First-principles data

Compound, Symmetry, Case, Functional, WF [eV], experiment
(110)-oriented Ti5Ir3 surface, P4/mmm, -, r²SCAN, 4.16, -
(100)-oriented Y5Pb4 surface, Cmce, -, r²SCAN, 4.55, -
(0001)-oriented Ru4Ir3 surface, P6_3/m, -, r²SCAN, 5.33, -
Mn5Si3-type Zr5Si3, P63/mcm, (0001) surface, r2SCAN+rVV10, 3.33, -
(100)-oriented rock salt ScS surface, -, -, r²SCAN, 2.73, -
(103)-oriented Cu3Au2 surface, I4/mmm, -, r²SCAN, 4.68, -
(210)-oriented TiTa2Mo surface, F-43m, -, r²SCAN, 4.02, -
Sc2RhIn, P4/mmm, (103) surface, r²SCAN, 3.67, -
(10-10)-oriented HfTi3 surface, P6_3/mmc, -, r²SCAN, 3.85, -
(310)-oriented A15 Nb3Te surface, -, -, LDA, 4.16, -
(110)-oriented Zr4PdCd surface, P4/mmm, -, GGA-PBEsol, 3.89, -
(103)-oriented Sc3SbTe2 surface, Immm, -, r2SCAN+rVV10, 3.50, -
WOs3, P63/mmc, (0001) surface, r²SCAN, 4.99, -
(21-31)-oriented Mg2Co3Si surface, R-3m, -, r²SCAN, 3.75, -
(110)-oriented beta′-AgZn surface, -, -, r²SCAN, 4.66, -
(100)-oriented cubic VC surface, -, -, r²SCAN, 4.28, VC (Fm-3m): work function 3.85 eV (298 K)
Fe6Ga2Al, P-3m1, (01-12) surface, r²SCAN, 4.28, -
Ni2Te4I, R-3m, "(0001) surface, no spin", r2SCAN+rVV10, 5.72, -
(001)-oriented Nb4V3 surface, Fmmm, -, r²SCAN, 4.70, -
(11-22)-oriented Ti4VSi3 surface, P-31m, -, r²SCAN, 4.08, -
(112)-oriented MoRh6Sn surface, P4/mmm, -, r²SCAN, 4.84, -
(331)-oriented Heusler Ni2TaGa surface, -, treated as non-magnetic, r2SCAN+rVV10, 4.85, -
(01-18)-oriented Fe2Co2Al surface, R-3m, -, r²SCAN, 4.44, -
VO2(B), -, (40-1) facet, r2SCAN+U+rVV10, 5.21, VO2 (P21/c): work function 4.81 eV
(310)-oriented Hf6Zr3N surface, Cmc2_1, -, r²SCAN, 3.28, -
(30-31)-oriented Lu3In surface, P6_3/mmc, -, r²SCAN, 3.56, -
(20-21)-oriented UPd2Al3 surface, P6/mmm, -, r²SCAN, 3.88, -
(031)-oriented Hf2Ti3Ge4 surface, Pnma, -, r²SCAN, 4.24, -
(0001)-oriented PdS surface, R-3m, -, vdW-DF-cx, 5.71, -
HoTiGe, P4/nmm, (001) surface, r²SCAN, 2.81, -
A15 Mo3Pt, Pm-3n, (210) surface, r²SCAN, 4.51, -
(201)-oriented TmFe3Si2 surface, Pmmn, -, r²SCAN, 3.47, -